(310)-oriented Y5BSe4 surface (I4/m) | r²SCAN | work function: 2.7 eV
(211)-oriented Cd4BaGe2 surface (P42/mnm) | r²SCAN | work function: 3.6 eV
(131)-oriented Ti2ScN2 surface (C2/m) | r²SCAN | work function: 2.9 eV
(112)-oriented TaScB4 surface (Immm) | r²SCAN | work function: 4.2 eV
(031)-oriented Al3Ni3Er5Ge4 surface (Pmmn), non-spin-polarized | r²SCAN | work function: 3.6 eV
(221)-oriented Ni5Mn3 surface (Cmmm) | r²SCAN | work function: 4.7 eV
(20-21)-oriented Ru3W surface (P63/mmc) | r²SCAN | work function: 4.8 eV
Zn3Al2 (R-3m), (01-18) surface | r²SCAN | work function: 4.2 eV
Sc2MgZn3 (P4/mmm), (110) surface | r²SCAN | work function: 3.8 eV
(112)-oriented InZnAg3 surface (P-1) | r²SCAN | work function: 4.3 eV
(111)-oriented Ga2Au2Sr surface (P4/nmm) | r²SCAN | work function: 3.7 eV
(112)-oriented BeTa2 surface (I4/mcm) | r²SCAN | work function: 4.0 eV
(100)-oriented FeNb2B2 surface (P4/mbm) | r²SCAN | work function: 4.3 eV
Na5Ag2Tl5 (R-3m), (01-12) surface | r²SCAN | work function: 2.8 eV
TiNb5 (Cmmm), (110) surface | r²SCAN | work function: 3.8 eV
(210)-oriented A15 IrV3 surface (Pm-3n) | r²SCAN | work function: 4.4 eV
(110)-oriented AlCu8 surface (I4/mmm) | r²SCAN | work function: 4.5 eV
Mn2Pd3 (I4/mmm), (107) surface | r²SCAN | work function: 4.5 eV
B20 FeGe (P213), (201) surface | r²SCAN | work function: 4.5 eV
(331)-oriented Heusler SnTiCo2 surface | r²SCAN | work function: 3.9 eV
D022 VNi3 (I4/mmm), (112) surface, no spin | r²SCAN | work function: 5.1 eV
(20-21)-oriented Rh5Y surface (P6/mmm) | r²SCAN | work function: 4.3 eV
(121)-oriented TlDy2 surface (Pmmn) | r²SCAN | work function: 3.5 eV
(301)-oriented Mo3W2Si3 surface (Ibam) | r²SCAN | work function: 4.5 eV
(001)-oriented RhCr8 surface (I4/mmm) | r²SCAN | work function: 3.9 eV
(010)-oriented CrB-type GaLa surface | PBEsol | work function: 2.6 eV
Y3ZnN (Pnma), (100) surface | r²SCAN | work function: 2.6 eV
(221)-oriented A15 IrNb3 surface | r²SCAN | work function: 3.8 eV
(112)-oriented RhNbGe surface (Pnma) | r²SCAN | work function: 4.6 eV
PdTe4 (Pmna), (010) surface | r²SCAN+rVV10 | work function: 5.0 eV
(10-11)-oriented Co9ZrSc2 surface (R-3m) | r²SCAN | work function: 3.4 eV
(11-22)-oriented GaHfCu2 surface (P63/mmc) | r²SCAN | work function: 3.9 eV